Task: estimate the DFT (r2SCAN) result for NaPtUS<sub>3</sub> (space group Cmcm, orthorhombic).
Answer: c-axis hole mass m<sub>h</sub>,c 1.7 mₑ, a-axis hole effective mass 3.8 mₑ and m*<sub>h</sub>,b 28 mₑ

Task: estimate the r2SCAN+rVV10 shifted to the HSE06 gap result for NaPuBr6 (space group R-3).
Answer: n<sub>∞</sub> 2.23, high-frequency dielectric constant 4.96, index of refraction at 589 nm 2.02, long-wavelength birefringence 0.029, birefringence Δn at 589 nm 0.400 and energy at which direct absorption first reaches 1 per micrometre 1.60 eV

Task: estimate the r2SCAN+rVV10 result for Y<sub>4</sub>BiS<sub>2</sub> (space group Cmcm, orthorhombic).
Answer: volume-normalized absorption cross section of a small nanosphere in water (400–700 nm) 23 μm²/μm³ and volume-normalized absorption cross section of a small nanosphere in water (700–1350 nm) 8.1 μm²/μm³

Q: What does DFT (r2SCAN) give for MgCO<sub>3</sub> (magnesium carbonate) (space group P321, trigonal)?
A: The splitting of the top two valence bands is 0.00 eV.